Simulation summary

orthorhombic PtRh2Cu in Cmmm
functional: DFT-r2SCAN
theoretical density: 14.05 g cm⁻³
average distance from each atom to its closest neighbor: 2.664 Å
a-axis lattice constant: 5.328 Å
cell length b: 7.676 Å
lattice constant c: 2.685 Å
⟨d⟩ from the Cu site to its 12 NNs: 2.688 Å

LaN in I-43m
functional: DFT-r2SCAN
theoretical density: 4.458 g cm⁻³
average distance from each atom to its closest neighbor: 2.403 Å
a-axis lattice constant: 7.695 Å
⟨d⟩ from the N site to its 4 NNs: 2.430 Å
experiment: LaN (Fm-3m): density = 6.9 g/cm³ (X-ray density)

In4AlBi3Sb2 in C2
functional: DFT-r2SCAN
theoretical density: 6.289 g cm⁻³
average distance from each atom to its closest neighbor: 2.790 Å
a-axis lattice constant: 14.72 Å
cell length b: 6.598 Å
lattice constant c: 10.42 Å
cell angle beta (conventional cell): 134.9 °

hexagonal ZrNbTiN3 in P6_322
functional: DFT-r2SCAN
theoretical density: 6.828 g cm⁻³
average distance from each atom to its closest neighbor: 2.213 Å
a-axis lattice constant: 5.264 Å
lattice constant c: 5.555 Å
⟨d⟩ from the Ti site to its 6 NNs: 2.187 Å

cubic In4Bi3N in P-43m
functional: DFT-r2SCAN
theoretical density: 7.284 g cm⁻³
average distance from each atom to its closest neighbor: 2.506 Å
a-axis lattice constant: 6.306 Å
mean interatomic distance between nitrogen and its 4 nearest neighbouring atoms: 2.255 Å
mean interatomic distance between bismuth and its 4 nearest neighbouring atoms: 2.924 Å

rhombohedral Zn3InAlSeS5 in R3
functional: DFT-r2SCAN
theoretical density: 3.949 g cm⁻³
average distance from each atom to its closest neighbor: 2.328 Å
a-axis lattice constant: 6.698 Å
lattice constant c: 18.74 Å
mean interatomic distance between selenium and its 3 nearest neighbouring atoms: 2.378 Å
mean interatomic distance between sulfur and its 3 nearest neighbouring atoms: 2.368 Å

orthorhombic GaAl3Sb4 in Pmm2
functional: DFT-r2SCAN
theoretical density: 4.515 g cm⁻³
average distance from each atom to its closest neighbor: 2.667 Å
a-axis lattice constant: 4.364 Å
cell length b: 8.729 Å
lattice constant c: 6.156 Å
mean interatomic distance between antimony and its 4 nearest neighbouring atoms: 2.670 Å

orthorhombic MgCd3F8 in Immm
functional: DFT-r2SCAN
theoretical density: 5.042 g cm⁻³
average distance from each atom to its closest neighbor: 2.085 Å
a-axis lattice constant: 6.790 Å
cell length b: 7.044 Å
lattice constant c: 7.071 Å
mean interatomic distance between magnesium and its 6 nearest neighbouring atoms: 2.023 Å

tetragonal Be2PbSiP4 in I-4
functional: DFT-r2SCAN
theoretical density: 4.190 g cm⁻³
average distance from each atom to its closest neighbor: 2.240 Å
a-axis lattice constant: 5.301 Å
lattice constant c: 10.64 Å
⟨d⟩ from the Pb site to its 4 NNs: 2.568 Å

tetragonal Mg2La3Ag in P4/mmm
functional: DFT-r2SCAN
theoretical density: 5.268 g cm⁻³
average distance from each atom to its closest neighbor: 3.366 Å
a-axis lattice constant: 3.942 Å
lattice constant c: 11.62 Å
mean first-shell distance at the La site: 3.564 Å

rhombohedral In3Sn2GeSb3 in R3
functional: DFT-r2SCAN
theoretical density: 6.669 g cm⁻³
average distance from each atom to its closest neighbor: 2.921 Å
a-axis lattice constant: 7.329 Å
lattice constant c: 16.38 Å
mean interatomic distance between tin and its 6 nearest neighbouring atoms: 3.052 Å
mean interatomic distance between germanium and its 6 nearest neighbouring atoms: 2.928 Å

tetragonal Ti3Te2 in I4/mmm
functional: r2SCAN+D3(BJ)
theoretical density: 6.151 g cm⁻³
average distance from each atom to its closest neighbor: 2.800 Å
a-axis lattice constant: 3.501 Å
lattice constant c: 17.57 Å
mean first-shell distance at the Ti site: 3.021 Å

tetragonal RbMgSb in P4/nmm
functional: DFT-r2SCAN
theoretical density: 3.749 g cm⁻³
average distance from each atom to its closest neighbor: 3.199 Å
a-axis lattice constant: 4.892 Å
lattice constant c: 8.571 Å
⟨d⟩ from the Rb site to its 13 NNs: 3.966 Å

trigonal Sn3Mg3Se5Te in P3m1
functional: DFT-r2SCAN
theoretical density: 4.031 g cm⁻³
average distance from each atom to its closest neighbor: 2.699 Å
a-axis lattice constant: 4.311 Å
lattice constant c: 24.36 Å
⟨d⟩ from the Sn site to its 4 NNs: 2.958 Å

rhombohedral NaIrF6 in R-3
functional: DFT-r2SCAN
theoretical density: 4.740 g cm⁻³
average distance from each atom to its closest neighbor: 1.938 Å

orthorhombic MoNi in Pmma
functional: DFT-PBEsol
theoretical density: 10.11 g cm⁻³
average distance from each atom to its closest neighbor: 2.573 Å
a-axis lattice constant: 4.234 Å
cell length b: 2.595 Å
lattice constant c: 4.622 Å
⟨d⟩ from the Ni site to its 12 NNs: 2.611 Å